First-principles data

When Cs₂ZnSnSe₂S₂ in No. 15 (temperature: 300) is calculated with Boltzmann equation in PET-MAD, on a structure that the potential relaxed and DFT didn't, the coherence fraction κ_C/κ_L at room temperature (MLIP, BTE) is 24.27 %, the τ_4ph⁻¹/τ_tot⁻¹ for heat-carrying phonons at room temperature (machine-learned potential, Boltzmann equation) is 10.3 %, the phonon mean-free-path at a normalised accumulated thermal conductivity of 0.5 at room temperature (Peierls–Boltzmann equation, ML interatomic potential) is 28.1 nm, the a-axis lattice thermal conductivity at room temperature (BTE, machine-learned potential) is 0.65 W/(m·K), the lattice thermal conductivity along the b axis at room temperature from the Boltzmann transport equation with a machine-learning potential is 0.64 W/(m·K) and the lattice thermal conductivity κ_L in the c direction at room temperature from the phonon BTE with a machine learning interatomic potential is 0.39 W/(m·K).
We ran Boltzmann equation in PET-MAD, on a structure that the potential relaxed and DFT didn't on KInHf₂N₄ in No. 166 (temperature: 300) and found that its coherence fraction κ_C/κ_L at room temperature (MLIP, BTE) is 2.25 %, its τ_4ph⁻¹/τ_tot⁻¹ for heat-carrying phonons at room temperature (machine-learned potential, Boltzmann equation) is 8.0 %, its phonon mean-free-path at a normalised accumulated thermal conductivity of 0.5 at room temperature (Peierls–Boltzmann equation, ML interatomic potential) is 23.3 nm, its a-axis lattice thermal conductivity at room temperature (BTE, machine-learned potential) is 15.36 W/(m·K), its lattice thermal conductivity along the b axis at room temperature from the Boltzmann transport equation with a machine-learning potential is 15.36 W/(m·K) and its lattice thermal conductivity κ_L in the c direction at room temperature from the phonon BTE with a machine learning interatomic potential is 3.41 W/(m·K).
We ran Boltzmann equation in PET-MAD, on a structure that the potential relaxed and DFT didn't on Y₄Ni₃ZrO₁₄ in No. 166 (temperature: 300, grain: 50) and found that its coherence fraction κ_C/κ_L at room temperature (MLIP, BTE) is 15.54 %, its τ_4ph⁻¹/τ_tot⁻¹ for heat-carrying phonons at room temperature (machine-learned potential, Boltzmann equation) is 9.5 %, its phonon mean-free-path at a normalised accumulated thermal conductivity of 0.5 at room temperature (Peierls–Boltzmann equation, ML interatomic potential) is 22.5 nm, its a-axis lattice thermal conductivity at room temperature (BTE, machine-learned potential) is 3.56 W/(m·K), its lattice thermal conductivity along the b axis at room temperature from the Boltzmann transport equation with a machine-learning potential is 3.56 W/(m·K) and its lattice thermal conductivity κ_L in the c direction at room temperature from the phonon BTE with a machine learning interatomic potential is 3.89 W/(m·K).
When BiRhSe in No. 198 (temperature: 300) is calculated with Boltzmann equation in PET-MAD, on a structure that the potential relaxed and DFT didn't, the coherence fraction κ_C/κ_L at room temperature (MLIP, BTE) is 0.90 %, the τ_4ph⁻¹/τ_tot⁻¹ for heat-carrying phonons at room temperature (machine-learned potential, Boltzmann equation) is 3.3 %, the phonon mean-free-path at a normalised accumulated thermal conductivity of 0.5 at room temperature (Peierls–Boltzmann equation, ML interatomic potential) is 115.0 nm, the a-axis lattice thermal conductivity at room temperature (BTE, machine-learned potential) is 10.12 W/(m·K), the lattice thermal conductivity along the b axis at room temperature from the Boltzmann transport equation with a machine-learning potential is 10.12 W/(m·K) and the lattice thermal conductivity κ_L in the c direction at room temperature from the phonon BTE with a machine learning interatomic potential is 10.12 W/(m·K).